With r2SCAN+rVV10, we obtain for P42/nmc tetragonal Hf$_{0.5}$Zr$_{0.5}$O$_{2}$, Al on 6.25% of cation sites, compensating O vacancies on 1.56% of O sites (film constrained in plane to the (111) net of the polar phase, biaxially strained by -2%, own lowest-energy orientation, alloy modeled by one Hf$_{15}$Zr$_{15}$Al$_{2}$O$_{63}$ SQS) (remark: the tetragonal cell is distorted, and is tetragonal only on average) a crystallographic density of 7.944 g/cm³ and an effective polar optical phonon frequency of 254 1/cm.
With r2SCAN+rVV10//rev-vdW-DF2, we obtain for the reaction AlClI3* → AlI3* + Cl* on Al/Ir-terminated IrAl(110) (remark: this method puts whole depositions too far uphill; a bond is so stretched that an adsorbate may be little more than its pieces) a surface reaction energy ΔE, each adsorbate in its own cell of 0.36 eV.
With harmonic transition-state theory on r2SCAN+rVV10//rev-vdW-DF2, we obtain for the reaction MoH(Cp)* → MoH* + (Cp)* on Si-terminated Mo3Si(110) (remark: the same calculation in rev-vdW-DF2 missed its lab check on barriers) a log10 of the forward rate constant in s⁻¹ at 200 °C of -13.6, a log10 of the forward rate constant in s⁻¹ at 300 °C of -8.9, a log10 of the forward rate constant in s⁻¹ at 400 °C of -5.5 and a log10 of the reverse rate constant in s⁻¹ at 300 °C, per site at unit coverages of 9.1.
With r2SCAN with HSE06 band edges, we obtain for a N interstitial defect in cubic cadmium sulfide (F-43m) (remark: a lower state may be missing; such peaks were too low in GaN) an emission peak energy for radiative hole capture in charge state 0 of 0.84 eV.
With harmonic transition-state theory on rev-vdW-DF2, we obtain for the reaction SiClF2* → SiF2* + Cl* on Si-terminated tetragonal MoSi2(112) (remark: this method missed its lab check on barriers; the saddle has no imaginary mode on a rigid slab) a log10 of the forward rate constant in s⁻¹ at 200 °C of 9.9, a log10 of the forward rate constant in s⁻¹ at 300 °C of 10.3, a log10 of the forward rate constant in s⁻¹ at 400 °C of 10.5 and a log10 of the reverse rate constant in s⁻¹ at 300 °C, per site at unit coverages of 8.9.
Calculations on MoCl5 adsorbed on a full inhibitor layer of 1-octanethiol (bound by OctSH + OH* → C8H17S* + H2O; 4.5 per nm²), less one molecule per cell, on amorphous Al2O3 with 7.2 OH per nm² (1.11 nm² cell) with HSE06-D3(BJ)//r2SCAN+rVV10 (remark: not checked against measurements; includes a rearrangement of the surface; one patch of a glass that a learned potential made; the slab has a lower form) yield an adsorption energy of the intact molecule, negative when bound of -1.63 eV.
Calculations on a Zn atom (bonded to 5 O; to 4 O without the defect; 3.60 Å from the defect) at an O vacancy (charge +2; the missing O was bonded to 1 In, 1 Ga and 2 Zn; nearest metals Zn at 2.1 Å, Zn at 2.2 Å, Ga at 2.2 Å, In at 2.3 Å and Ga at 2.9 Å) in a-InGaZnO$_{4}$ (cooling rate 3 K/ps) with r2SCAN (remark: such values missed their lab check; a learned potential made the glass) yield a ⁶⁷Zn quadrupolar coupling constant C_Q of -22.8 MHz and an EFG tensor asymmetry of 0.45.
Calculations on gaseous SOCl2 (name: thionyl chloride) with PBE0-D3(BJ)//ωB97X-D3(BJ) (remark: this method's mean absolute error is over its lab check's limit) yield an adiabatic EA of 2.50 eV.
With PBEsol + Boltzmann transport with electron-phonon scattering, we obtain for tetragonal LuAu$_{2}$ (I4/mmm) (remark: the same calculation in r2SCAN missed its lab check on Hall coefficients for a constant mean free path) an ordinary Hall coefficient R$_{0}$ at 295 K in a weak field parallel to a (negative for electron-like carriers) of -1.91 ×10⁻¹⁰ m³/C, a R$_{H}$ (ordinary, B → 0, B ∥ c, T = 295 K, negative if electron-like) of 2.15 ×10⁻¹⁰ m³/C, an orientationally averaged weak-field ordinary Hall coefficient at 295 K of -0.558 ×10⁻¹⁰ m³/C and a lattice-scattering-limited Hall mobility at 295 K based on averages over directions of 7.2 cm² V⁻¹ s⁻¹.
With B2GP-PLYP-D3(BJ)//ωB97X-D3(BJ), we obtain for the gas-phase ion-pair formation e⁻ + InH(OMe) → In(OMe)⁺ + H⁻ + e⁻ (remark: not checked against measurements) a thermochemical threshold at 0 K of 8.55 eV.
With PBEsol ΔSCF on r2SCAN+rVV10 geometries, we obtain for a Co atom (bonded to 5 C and Co) of intact adsorbed dicobalt hexacarbonyl tert-butylacetylene on bare RuAl (110) substrate (adsorbate coverage of 1.00 per nm²) (remark: not checked against measurements; at best metastable, as a reacted form is lower; less sure for a transition metal in a compound) a core-level Co 2p3/2 binding-energy shift (relative to Co bonded to 5 C and Co in gaseous CCTBA, after adding the adsorbate-free surface's work function) of -2.01 eV.
Calculations on ferroelectric t-PbTiO$_{3}$(001) (P4mm) between (001)-oriented platinum plates with no voltage across them (17 cation planes thick, ending in TiO2, fcc Pt strained to fit the film, abrupt single-domain model, with Sn in place of all the outermost cations at its top interface) with LDA on r2SCAN+rVV10 geometries (remark: not checked against measurements) yield an energy asymmetry between the polar states, E(P$_{up}$) − E(P$_{down}$) of -1.69 J/m^2.
Calculations on CH$_{2}$CCH on Si-terminated NiSi$_{2}$(111) with RPBE//rev-vdW-DF2 (remark: the same calculation in rev-vdW-DF2 missed its lab check) yield a formation energy referenced to gas-phase CH$_{4}$ and H$_{2}$ of 4.66 eV.
Calculations on the reaction Ru(tmm)(CO)3 → Ru(tmm)(CO)2* + CO (Ru(tmm)(CO)3 = tricarbonyl(trimethylenemethane)ruthenium) at a full inhibitor layer of CF3COOH (bound by CF3COOH + OH* → C2O2F3* + H2O; 3.4 per nm²), less one molecule per cell, on amorphous SiO2 with 4.1 OH per nm² (1.45 nm² cell, gas at 10 Pa) with transition-state theory on r2SCAN+rVV10 (remark: not checked against measurements; an unconfirmed saddle; one patch of a glass that a learned potential made; the slab has a lower form; with estimated vibrations) yield a log10 of the net rate per site in s⁻¹ at 150 °C, ignoring competing reactions of -17.4, a log10 of the net rate per site in s⁻¹ at 250 °C, ignoring competing reactions of -14.4 and a log10 of the net rate per site in s⁻¹ at 350 °C, ignoring competing reactions of -12.3.
Calculations on substitutional Sb on the Ga site in wurtzite gallium nitride (M$_{tot}$ = 0 μ_B at q = +2, M$_{tot}$ = 1 μ_B at q = +1) with DD-r2SCAN (remark: such barriers missed their lab check, and real ones can be far lower) yield a classical thermal barrier for hole capture from the 1D configuration-coordinate model, starting charge state +1 of 0.99 eV.
Calculations on the reaction CH3C(CH)OH* → CH3C(CH)O* + H* on Mo(110) with harmonic transition-state theory on rev-vdW-DF2 (remark: this method missed its lab check on barriers) yield a log10 of the forward rate constant in s⁻¹ at 200 °C of 10.0, a log10 of the forward rate constant in s⁻¹ at 300 °C of 10.6, a log10 of the forward rate constant in s⁻¹ at 400 °C of 11.0 and a log10 of the reverse rate constant in s⁻¹ at 300 °C, per site at unit coverages of 0.4.
With LDA, we obtain for rutile TiO$_{2}$ with 1 Ti replaced by Al and 1 interstitial hydrogen in a supercell of 8 formula units (most stable candidate in the search, (101) layer of P1 symmetry locked in plane to the MoO$_{2}$ lattice, rutile prototype axes) (remark: not checked against measurements; for one orientation of the dopants) a unit cell parameter a of 4.673 Å, a unit-cell edge length b of 4.735 Å, a lattice constant c of 2.885 Å, a V$_{f}$.u. of 31.87 Å3 and a largest deviation of α, β or γ from 90° of 3.0 deg.
With r2SCAN+rVV10, we obtain for one In atom on a free-standing 1H-WSe$_{2}$ sheet with an O impurity on one Se site of the upper surface (relaxed adsorption geometry, approach from above) (remark: this method missed its lab check) a z coordinate relative to the sheet's mid-plane of 3.30 Å.
With r2SCAN+rVV10, we obtain for the reaction Si-N + HF → Si-F + H-N of one molecule with one Si-N bond in amorphous Si$_{40}$O$_{40}$N$_{18}$C$_{10}$H$_{14}$ cell representing SiOCN with 11 at.% H (at one 1.73 Å bond picked for a low transition state, with the attacked Si bonded to 2 O, 1 N and 1 C, and the leaving N to 3 Si at angles of 107° and 135° to the bond, with the molecule beside it, before it reacts) (remark: the glass is a bond-switching model) a Bader effective charge of the Si being attacked of 3.08 e, a net atomic charge of the leaving N from Bader analysis of -2.30 e, a Bader charge on the F atom of the molecule of -0.80 e and a QTAIM charge of the transferred H atom of 0.72 e.
With r2SCAN+rVV10, we obtain for polar orthorhombic (Pca21) HfO2 with Zr on 50% of the cation sites, with the dopants filling adjacent cation planes in turn, normal to the polar phase's c axis (stress-free, Hf16Zr16O64 cell) a CN_eff(Zr) of 6.8, a mean bond length around Zr of 2.145 Å, a CN_eff(Hf) of 6.8, a mean bond length around Hf of 2.134 Å, a CN_eff(O) of 3.4 and a mean bond length around O of 2.138 Å.
Calculations on an isolated slab with 8 metal-atom layers built from bulk ferroelectric Pca21 HfO$_{2}$ in the (101) orientation (P ∥ c, 1 H$_{2}$O(ads) per face, 36 Å² cell) with r2SCAN on r2SCAN+rVV10 geometries (remark: not checked against measurements; it may have no barrier to the lower form; sensitive to the arrangement of H; only metastable) yield a vacuum level step across the film (positive-polarization side minus negative-polarization side) of -2.27 eV.
Calculations on one Pt atom on free-standing pristine monolayer 1H-MoSe2 (where it lands, in a periodic sheet of 81 atoms) with HSE06+rVV10 on r2SCAN+rVV10 geometries yield an E$_{HOMO}$ − E$_{vac}$ (atom side) of -5.71 eV and a bottom empty electronic level, measured from the vacuum level on the side where the atom sits of -3.79 eV.
With r2SCAN-D4//PBE0-D3(BJ), we obtain for the gas-phase reaction YCp3(CO) → YCp3 + CO (remark: not checked against measurements) a DH_298 (bond dissociation enthalpy) of 57.9 kJ/mol.
Calculations on gaseous AsOF3 (name: trifluorooxoarsenic) with B2GP-PLYP-D3(BJ)//ωB97X-D3(BJ) (remark: not checked against measurements) yield an IP_vert of 12.99 eV, an adiabatic ionization potential of 12.20 eV, an electron affinity (vertical) of 0.45 eV, an adiabatic EA of 2.05 eV and a vertical electron detachment energy of the anion of 4.18 eV.